Simulation summary

| Crystal | Symmetry | Case | Theory | Remark | Result |
|---|---|---|---|---|---|
| beta-Si3N4 | P63/m | Ir_Si, total magnetic moment 1 μB for q = -4 and 0 μB for q = -5 | r2SCAN meta-GGA | an unsure charge correction; such values missed their lab check | relaxation energy (charge -4, from the geometry of charge -5) 0.74 eV; Huang Rhys factor (charge -4, from the geometry of charge -5) 18; effective phonon energy (charge -4, along the -4/-5 configuration coordinate) 33 meV; relaxation energy (charge -5, from the geometry of charge -4) 0.75 eV; Huang Rhys factor (charge -5, from the geometry of charge -4) 18; effective phonon energy (charge -5, along the -4/-5 configuration coordinate) 32 meV |
| monoclinic HfO2 | P21/c | Te_O, on O bonded to 4 Hf at 2.20 Å on average, magnetization 0 μB per cell at charge +6 and 1 μB per cell at charge +5 | HISS | it has rearranged away from the named sites; one charge is never the lowest (negative U); an unsure charge correction; such values missed their lab check | relaxation energy (charge +6, from the geometry of charge +5) 1.98 eV; relaxation energy (charge +5, from the geometry of charge +6) 2.49 eV |
| diamond cubic Si | - | Au_Si–H_i center, total magnetic moment 2 μB for q = 0 and 1 μB for q = -1 | HSE06 hybrid DFT | the spin is unsure; such values missed their lab check | relaxation energy (charge 0, from the geometry of charge -1) 0.19 eV; relaxation energy (charge -1, from the geometry of charge 0) 0.18 eV |
| wurtzite GaN | P63mc | Pb on Ga's site, net spin 0 μB at charge +1 and 1 μB at charge 0 | HISS | such values missed their lab check | relaxation energy (charge +1, from the geometry of charge 0) 0.84 eV; Huang Rhys factor (charge +1, from the geometry of charge 0) 12; effective phonon energy (charge +1, along the +1/0 configuration coordinate) 70 meV; relaxation energy (charge 0, from the geometry of charge +1) 0.76 eV; Huang Rhys factor (charge 0, from the geometry of charge +1) 12; effective phonon energy (charge 0, along the +1/0 configuration coordinate) 61 meV |
| 4H-SiC | - | Cu_Si, h configuration on the Si sublattice, M(q = +1) = 2 μ_B, M(q = 0) = 3 μ_B | HSE06 hybrid DFT | the spin is unsure; such values missed their lab check | relaxation energy (charge +1, from the geometry of charge 0) 0.19 eV; Huang Rhys factor (charge +1, from the geometry of charge 0) 2.8; effective phonon energy (charge +1, along the +1/0 configuration coordinate) 50 meV; relaxation energy (charge 0, from the geometry of charge +1) 0.20 eV; Huang Rhys factor (charge 0, from the geometry of charge +1) 2.9; effective phonon energy (charge 0, along the +1/0 configuration coordinate) 54 meV |
| corundum (Al2O3) | - | Fe_Al, total magnetic moment 3 μB for q = +2 and 2 μB for q = +1 | HISS | such values missed their lab check | relaxation energy (charge +2, from the geometry of charge +1) 0.89 eV; Huang Rhys factor (charge +2, from the geometry of charge +1) 11; effective phonon energy (charge +2, along the +2/+1 configuration coordinate) 71 meV; relaxation energy (charge +1, from the geometry of charge +2) 0.95 eV; Huang Rhys factor (charge +1, from the geometry of charge +2) 11; effective phonon energy (charge +1, along the +2/+1 configuration coordinate) 76 meV |
| InGaZnO4 | P2/m | Ga_Zn–V_O center, cation-ordered structure, O site coordinated by 3 In + 1 Zn, average distance 2.12 Å, total magnetic moment 1 μB for q = +2 and 0 μB for q = +1, metastable configuration for q = +1 | HISS | one charge is never the lowest (negative U); the pair isn't bound at some charges; such values missed their lab check | relaxation energy (charge +2, from the geometry of charge +1) 1.68 eV; relaxation energy (charge +1, from the geometry of charge +2) 1.17 eV |
| alpha-quartz SiO2 | P3221 | Hf_Si–V_O center, net magnetization 0 μB (q = +2), 1 μB (q = +1), metastable geometry for q = +2 | HSE06 hybrid DFT | one charge is never the lowest (negative U); such values missed their lab check | relaxation energy (charge +2, from the geometry of charge +1) 3.73 eV; relaxation energy (charge +1, from the geometry of charge +2) 1.79 eV |
| monoclinic Ga2O3 | - | Te_O, at the O site with 4 Ga neighbors (average distance 2.01 Å), spin moment 0 μB in the +6 charge state and 1 μB in the +5 charge state, with the +5 charge state in a metastable structure | HSE06 hybrid DFT | it has rearranged away from the named sites; the same atoms are lower as another defect; one charge is never the lowest (negative U); an unsure charge correction; from an extrapolated curve; such values missed their lab check | relaxation energy (charge +5, from the geometry of charge +6) 1.74 eV |
| wurtzite AlN | - | Ru_Al, total magnetic moment 0 μB for q = +1 and 1 μB for q = 0 | HISS | such values missed their lab check | relaxation energy (charge +1, from the geometry of charge 0) 0.85 eV; Huang Rhys factor (charge +1, from the geometry of charge 0) 13; effective phonon energy (charge +1, along the +1/0 configuration coordinate) 60 meV; relaxation energy (charge 0, from the geometry of charge +1) 0.87 eV; Huang Rhys factor (charge 0, from the geometry of charge +1) 13; effective phonon energy (charge 0, along the +1/0 configuration coordinate) 59 meV |
| monoclinic ZrO2 | P21/c | Rh_Zr, net magnetization 1 μB (q = -4), 0 μB (q = -5), metastable geometry for q = -5 | r2SCAN meta-GGA | one charge is never the lowest (negative U); it has rearranged away from the named sites; one charge would lose its carrier to a band; such values missed their lab check | relaxation energy (charge -4, from the geometry of charge -5) 1.44 eV |